DFT results

Calculations on YbSi2 (P6/mmm) with DFT-r2SCAN yield a colour CIELAB (L*) of 87, a colour CIELAB (a*) of -2, a colour CIELAB (b*) of 12 and a colour CIELAB (C*) of 12. With DFT-r2SCAN, we obtain for Hf3Mn2Fe7 (#166) a volume of 14.2 Å³ per atom. Calculations on Rb3LiHg2F9 (#164) with DFT-r2SCAN yield a resistivity times mean free path along worst axis of 308 ×10⁻¹⁶ Ω m² and a spin polarisation of current of -100 %. With DFT-r2SCAN, we obtain for CaRh2Zn2 (#127) a states at the Fermi level per eV per atom of its element (Ca 3d) of 0.26, a states at the Fermi level per eV per atom of its element (Rh 4d) of 0.39 and a states at the Fermi level per eV per atom of its element (Zn 3d) of 0.009. Calculations on Au4InSn3 (#13) with DFT-r2SCAN yield a plasma frequency of 8.06 eV, a rms Fermi velocity of 11.7 ×10⁵ m/s, a resistivity times mean free path of 9.43 ×10⁻¹⁶ Ω m², a lowest plasma frequency of 7.99 eV, a highest plasma frequency of 8.13 eV and a resistivity times mean free path along best axis of 9.16 ×10⁻¹⁶ Ω m². Calculations on Co4AgGa5 (#123) with DFT-r2SCAN yield a permittivity at 633 nm (ε1) of -0.59 and a permittivity at 633 nm (ε2) of 17. With DFT-r2SCAN, we obtain for CaRhAuGa2 (#129) an interband ε2 (3 eV) of 7.0 and an interband ε2 (5 eV) of 5.4. With DFT-r2SCAN, we obtain for chiolite (Na5Al3F14) a distance to the next valence band of 0.00 eV. Calculations on K8SnSb4 (#227) with r²SCAN+rVV10 yield a band centre from the valence band top (filled shells, Sb 5s) of -7.69 eV, an electrons per atom (filled shells, Sb 5p) of 4.4 and a band centre from the valence band top (filled shells, Sb 5p) of -0.66 eV. With DFT-r2SCAN, we obtain for yttrium chromate(VI) (#2) a mean Bader charge (Y) of 2.35 e, a mean Bader charge (Cr) of 2.22 e and a mean Bader charge (O) of -0.95 e. With DFT-r2SCAN, we obtain for La3GaOS5 (Pnma) a mean electron mass of 0.55 electron masses. Calculations on Sr-åkermanite (strontium magnesium disilicate) (#113) with DFT-r2SCAN yield an electron density of states mass of 0.46 m_e, an effective density of conduction states at 300 K of 7.8e+18 per cm³, a distance to the next conduction band of 1.74 eV, a hole mass of 4.3 m_e, a hole density of states mass of 8.3 m_e and an effective density of valence states at 300 K of 6e+20 per cm³. With r²SCAN+U, we obtain for gillespite-type CaCrSi4O10 a largest spin moment within a sphere of 3.02 μB and a best other order less best altermagnet of -0.2 meV per magnetic atom. With DFT-r2SCAN, we obtain for TiTaPd2 (#123) a shear modulus of 72.7 GPa, a Young's modulus of 194 GPa, a Poisson ratio of 0.33, a density of 11.7 g/cm³, a hydrostatic bulk modulus of 193 GPa and a universal anisotropy index of 2.1. Calculations on Pd7Pt2 (P-31m) with DFT-r2SCAN yield a colour CIELAB (L*) of 88, a colour CIELAB (a*) of 1, a colour CIELAB (b*) of 3 and a colour CIELAB (C*) of 3. Calculations on YMgAl (Imma) with DFT-r2SCAN yield a unscreened plasma energy of free electrons of 4.06 eV, a least unscreened plasma energy over polarisations of 3.76 eV, a lowest plasmon of 12.83 eV, a plasmonic quality −ε1/ε2 at 633 nm of 0.16, a sunlight absorbed by an opaque piece of 40 % and a daylight through a 10 nm film of 24 %. With r²SCAN+rVV10, we obtain for Sr3NbAs3O (Pnma) an energy of formation of -1.68 eV per atom. Calculations on Zn2VO4 (#74) with r²SCAN+U yield a computed least direct gap of 1.33 eV. Calculations on Cs2Mo5O16 (#15) with DFT-r2SCAN yield an energy above hull of 0.0 meV/atom, a cohesive energy of 5.43 eV/atom and a density of 4.55 g/cm³. Calculations on Mo2TeSe3 (#187) with r²SCAN+rVV10 yield a hole mass (in the ab plane) of 0.65 m_e. With r²SCAN + spin-orbit coupling, we obtain for Sr4Ti3O10 (#139) a valence spin splitting of 0.00 meV, a valence spin splitting coefficient α of 0.00 eV Å, a conduction spin splitting of 0.00 meV and a conduction spin splitting coefficient α of 0.00 eV Å. With DFT-HSE06, we obtain for CuMoTeO6 (#113) a computed band gap of 2.82 eV. With DFT-r2SCAN, we obtain for CaNi5Zn7 (Imm2) an absorption of a small sphere in water (400 to 700 nm) of 17 μm²/μm³ and an absorption of a small sphere in water (700 to 1350 nm) of 4.6 μm²/μm³. With DFT-r2SCAN, we obtain for TaNb2W3 (#123) (remark: metallic, and in good metals electrons carry most of the heat) an electronic thermal conductivity by Wiedemann Franz at 300 K of 120 W/(m K), a bulk over shear modulus of 3.32, a longitudinal sound speed of 4.78 km/s, a transverse sound speed of 2.22 km/s, a mean sound speed of 2.50 km/s, a Debye temperature of 290 K and a minimum lattice thermal conductivity of 0.78 W/(m K).